Na1 Rb1 S4 Sb2 in C2, no. 5 was studied in DFT (PBEsol), where its me* equals 0.43 m0. Ba1 Ca2 O8 Ta2 in R3m, no. 160 was studied in r2SCAN meta-GGA, where its me* equals 0.47 m0. Al2 Ba1 O6 Ti1 in R-3, no. 148 was studied in DFT (PBEsol), where its me* equals 2.27 m0. Ag1 O6 P3 in P2/m, no. 10 was studied in DFT (PBEsol), where its me* equals 1.67 m0. Cl5 Cs2 I1 Sn1 in I4mm, no. 107 was studied in AM05, where its me* equals 0.51 m0. As1 Mg2 P3 Sn2 in C2, no. 5 was studied in mBJ, where its me* equals 0.20 m0. Bi1 Cl6 Li2 Rb1 in R-3, no. 148 was studied in AM05, where its me* equals 1.10 m0. Within mBJ, Al2 As2 B1 P1 in P3m1, no. 156 is found to have a me* of 0.22 m0. Within HLE16, Ag2 Ba1 Se1 Si1 Te3 in Cm, no. 8 (remark: doubtful) is found to have a me* of 0.66 m0. Within DFT (PBEsol), Ca3 O4 Zn1 in Pm-3m, no. 221 is found to have a me* of 0.20 m0. LiSrCuCl6 in P312 was studied in r2SCAN+D4, where its me* equals 2.58 m0. Si11 Sn3 in R3m, no. 160 was studied in r2SCAN meta-GGA (remark: doubtful: the gap is so narrow that the bands may be inverted), where its me* equals 0.28 m0.